crystal; symmetry; case; method; remark; substitution energy [eV]
M-type gadolinium orthotantalate; -; Al_Ta, 1 in 4; HSE; doubtful: it includes the strain energy of another functional's geometry; 6.18
BiNiF5; C2/c; Sn_Bi, 1 in 4; HSE; "not the ground state; doubtful: it includes the strain energy of another functional's geometry"; 0.94
CrHf2N3; P-3m1; Mn_Cr, 1 in 8; r²SCAN; -; 0.06
SnZr6Mg; P-6m2; Ta_Zr (site 1 of 2), 1 in 18; N12; doubtful: it includes the strain energy of another functional's geometry; 0.70
LiNbO3-type magnesium metatitanate; -; Te_Mg, 1 in 8; r²SCAN; -; 8.66
Cu2LiSbSe4; I-42m; Pb_Sb, 1 in 4; GGA-PBEsol; -; -0.02
wadsleyite (dimagnesium silicate); Imma; Bi_Mg (site 1 of 3), 1 in 8; LDA; doubtful: it includes the strain energy of another functional's geometry; 8.29
Sr2SbSnAs; P-1; Se_As, 1 in 6; r²SCAN; -; -0.90
Pd8In2Bi; Cmmm; Sn substituting for In, 1 in 6; BEEF-vdW; doubtful: it includes the strain energy of another functional's geometry; -0.19
pyrite-type Ir3Te8; R-3; I_Te (4-fold site), 1 in 32; PET-OMAD-S (machine-learned potential); -; 1.00
In3Pt2RhLa3; P31m; Pb_In, 1 in 9; HSE; -; 0.05
Ca2AgZn3Sn4; C222; Ge substituting for Sn (site 3 of 3), 1 in 12; r²SCAN; -; -0.07
eulytine (bismuth orthosilicate); -; Sc_Bi, 1 in 8; GGA-PBEsol; -; -5.00
ordered InP0.2As0.6Sb0.2; C2; Si_As (site 2 of 3), 1 in 9; SCAN+rVV10; doubtful: it includes the strain energy of another functional's geometry; 1.59
ordered Mg0.25Zn0.75Se; P-43m; Te_Se, 1 in 16; optB88-vdW; doubtful: it includes the strain energy of another functional's geometry; 0.83
MgHgSi2As4; I-4; Sb substituting for Si (site 2 of 2), 1 in 16; PBEsol+D3(BJ); doubtful: it includes the strain energy of another functional's geometry; 1.41